Calculated properties

Task: estimate the PBE result for AlNb4VN6 (space group P3m1) (remark: doubtful: it includes the strain energy of another functional's geometry).
Answer: enthalpy of formation -1.0 eV/atom

Task: estimate the r²SCAN result for Hf3Ti2CrN6 (space group Pm) (remark: doubtful: it includes the strain energy of another functional's geometry).
Answer: enthalpy of formation -1.7 eV/atom

Task: estimate the PET-MAD-S 1.6 (machine-learned potential) result for ZrTi2Ta2N5 (space group No. 160).
Answer: enthalpy of formation -1.6 eV/atom

Q: What does PBE give for Hf2Si3N5 (space group No. 139) (remark: doubtful: it includes the strain energy of another functional's geometry)?
A: The enthalpy of formation is -0.5 eV/atom.

Q: What does r²SCAN give for Pb2TlNbO6 (space group No. 38) (remark: doubtful: it includes the strain energy of another functional's geometry)?
A: The enthalpy of formation is -1.7 eV/atom.

Q: What does PBEsol give for NiAl2 (space group No. 139)?
A: The enthalpy of formation is -0.4 eV/atom.

Q: What does PET-OMat-S (machine-learned potential) give for defect chalcopyrite HgGa2S4 (space group I-4)?
A: The enthalpy of formation is -0.5 eV/atom.

Task: estimate the r²SCAN result for TiPTe3 (space group No. 148) (remark: doubtful: it includes the strain energy of another functional's geometry).
Answer: enthalpy of formation -0.3 eV/atom

Task: estimate the SevenNet-l3i5 (machine-learned potential) result for Au2CuGe3 (space group No. 164).
Answer: enthalpy of formation 0.0 eV/atom

Q: What does MACE-MPA-0 (machine-learned potential) give for GeSiS4 (space group I-4)?
A: The enthalpy of formation is -0.5 eV/atom.

Task: estimate the PBEsol result for InScO3 (space group No. 167).
Answer: enthalpy of formation -2.5 eV/atom

Task: estimate the SevenNet-0 (machine-learned potential) result for Ca2PbBr6 (space group No. 164).
Answer: enthalpy of formation -1.7 eV/atom

Task: estimate the LDA result for TaSi2C3 (space group P3m1) (remark: doubtful: it includes the strain energy of another functional's geometry).
Answer: enthalpy of formation 0.6 eV/atom

Task: estimate the SCAN result for CaSrRu2O6 (space group No. 38) (remark: doubtful: it includes the strain energy of another functional's geometry).
Answer: enthalpy of formation -2.1 eV/atom

Q: What does PBEsol give for PtSn4 (space group No. 68)?
A: The enthalpy of formation is -0.3 eV/atom.

Task: estimate the LAK result for ReMoO6 (space group No. 123) (remark: doubtful: it includes the strain energy of another functional's geometry).
Answer: enthalpy of formation -1.9 eV/atom

Q: What does LAK give for CoZn5O6 (space group No. 156) (remark: doubtful: it includes the strain energy of another functional's geometry)?
A: The enthalpy of formation is -1.7 eV/atom.

Task: estimate the PBEsol result for GePb4C5 (space group No. 160).
Answer: enthalpy of formation 1.1 eV/atom

Q: What does PBE give for ZnAuCu (space group Imma)?
A: The enthalpy of formation is 0.0 eV/atom.

Q: What does SevenNet-l3i5 (machine-learned potential) give for 4H-tin(IV) sulfide (space group No. 186) (remark: doubtful: it includes the strain energy of another functional's geometry)?
A: The enthalpy of formation is -0.4 eV/atom.
When SnS2 (P-3m1) is measured, the formation enthalpy is -167 kJ/mol (298 K).

Q: What does PET-OMat-S (machine-learned potential) give for PtNiGe (space group P63/mmc)?
A: The enthalpy of formation is -0.3 eV/atom.

Task: estimate the r²SCAN result for TiNbS3Te (space group No. 156) (remark: doubtful: it includes the strain energy of another functional's geometry).
Answer: enthalpy of formation -1.1 eV/atom

Task: estimate the LDA result for hexagonal cadmium(II) telluride.
Answer: enthalpy of formation -0.3 eV/atom
When CdTe (F-43m) is measured, the formation enthalpy is -92.47 kJ/mol.

Q: What does PET-OMat-S (machine-learned potential) give for MgHf11Si8 (space group No. 83)?
A: The enthalpy of formation is -0.7 eV/atom.